LiNaTa2Se6 (Amm2) by r²SCAN -> hole effective mass m_h* harmonically averaged over directions 0.849 m0
C26H10F2N4S2 (P-1), at 3 GPa by r2SCAN+D3(BJ) (remark: doubtful: the cell isn't fully relaxed) -> CBM effective mass 0.86 m0
B3 AlSb by r²SCAN -> CBM effective mass 0.31 m0 [measured: electron mass = 0.39 m_e (zincblende)]
SnCu2SeTe2 (Cmc21) by r²SCAN -> volume 26.9 Å^3/atom
NiCe (R-3m) by PBEsol -> frequency of the lowest Γ-point optical mode (negative values denote imaginary frequencies) 47.62 cm-1
CuSc5Se6S2 (R3m), +1% (0001) biaxial strain, out-of-plane dimension fixed by HSE06 -> mean NN distance 2.526 Å, d_min(Sc–first shell) 2.467 Å, longest Sc bond length in the first coordination shell 2.767 Å
ZnCd4STeSe3 (C2), +1.6% [010] uniaxial strain by HSE06 -> calculated E_g^dir 1.468 eV
Co4PdRu3 (P-6m2) by OFR2 (remark: not the ground state) -> calculated VBM–CBM gap 0.00 eV
NbCsS2 (P-6m2) by PBEsol -> arithmetic mean of the Voigt and Reuss shear moduli 47.47 GPa, polycrystalline Young's modulus (Hill) 117.8 GPa, second-order elastic constant C11 140.0 GPa, second-order elastic constant C12 49.75 GPa, second-order elastic constant C13 30.67 GPa, second-order elastic constant C33 180.4 GPa
RuCo3 (P-6m2) by PBEsol -> heat of formation 0.11 eV/atom
CuGa2Te4 (P-42m) by LDA -> DOS within ~0.2 eV of E_F 0.498 states/eV per atom
ZnCdSSe (P63mc), +1% isotropic strain within the (10-10) plane by r²SCAN -> volume 24.3 Å^3/atom
Sc2H2IBr3 (P3m1) by rev-vdW-DF2 -> CBM effective mass 1.52 m0
SnZn2As3 (Cm), Imm2 ordering by r²SCAN -> DOS within ~0.4 eV of E_F 0.387 states/eV per atom, total energy with respect to the Cc-ordered phase 0.660 meV per atom
Hf4Ru5Zn (P4/mmm), at 15 GPa by HSE03+SOC -> DOS within ~0.2 eV of E_F 0.261 states/eV per atom
MnO (R-3m), -1.2% biaxial strain in the (0001) plane by PBEsol -> a 3.109 Å, length of lattice vector c 7.386 Å, theoretical density 5.716 g/cm^3, mean NN distance 2.177 Å, d_min(O–first shell) 2.177 Å, longest O bond length in the first coordination shell 2.177 Å [measured: unstrained MnO (Fm-3m): density = 5.39 g/cm³ (single crystal, 298 K); unstrained MnO (NaCl type, rhombohedrally distorted, R-3m): a = 4.45 Å]
Ti2CuTe4 (C2/m) by HSE06 (remark: without LO-TO splitting) -> maximum zone-center phonon frequency (no LO-TO splitting) 281 cm-1
PbSnBe2As4 (I-4) by PET-OMAD-S (machine-learned potential) -> heat of formation -0.08 eV/atom
PtPd6Cu (P4/mmm), on the lattice of PtPd6Au by r²SCAN -> mean NN distance 2.762 Å, average of the 12 shortest interatomic distances from the Cu site 2.765 Å
SnAg2SrS3Se (P2) by HSE06 -> calculated VBM–CBM gap 1.06 eV
Al3GaP4 (Pmm2), -1.5% isotropic strain within the (100) plane by PBEsol -> volume 20.0 Å^3/atom
BiInKCs (R3m) by r²SCAN -> frequency of the lowest Γ-point optical mode (negative values denote imaginary frequencies) 46.33 cm-1
ZrHf3S8 (R-3m), uniaxially strained by +3.6% along [1-100], zero transverse strain by HSE06+D3 -> calculated VBM–CBM gap 1.91 eV
In5MnLa (P4/mmm), -1% isotropic strain within the (100) plane by PET-OMat-S (machine-learned potential) -> strain energy 1.753 meV per atom, mean biaxial stress (tension positive) -1.125 GPa
Cu3VSe2Te2 (I-4m2) by LDA (remark: doubtful: it includes the strain energy of another functional's geometry) -> heat of formation -0.15 eV/atom
NiIr5Se8 (F-43m) by MACE-MPA-0 (machine-learned potential) -> aggregate compressional wave velocity V_P 4.171 km/s, isotropic aggregate V_S 2.034 km/s, Debye temperature from elastic constants 250.6 K
Sr4SO3 (P-43m) by MS-B86bl -> calculated VBM–CBM gap 2.79 eV
RbClF6 (R-3m) by PBEsol (remark: without LO-TO splitting) -> maximum zone-center phonon frequency (no LO-TO splitting) 608 cm-1
LuAgS2 (I41md) by HSEsol -> calculated VBM–CBM gap 1.86 eV
Co2NiPt2 (R3m), on the lattice of Co2NiAl2 by HSE12 -> calculated VBM–CBM gap 0.00 eV
VCa2O4 (I4/mmm) by PBEsol -> heat of formation -2.90 eV/atom
ZrLi2Rb2Te4 (C222) by r²SCAN -> frequency of the lowest Γ-point optical mode (negative values denote imaginary frequencies) 31.10 cm-1